Calculated properties

vdW-DF-C09 predicts that Sn$_{7}$CuO$_{8}$ (Cm) (remark: doubtful) has an energy of formation of -1.24 eV/atom.
optB86b-vdW gives In$_{2}$TeSe (R3m) an energy of formation of -0.37 eV/atom.
HSE06@PBE gives In3Ga2AlN6 (Cm) a computed smallest direct gap of 1.538 eV.
DFT (PBE) gives NbTiGe2Si2 (F222) a lowest optical phonon at the zone centre (negative if imaginary) of 121.2 cm⁻¹.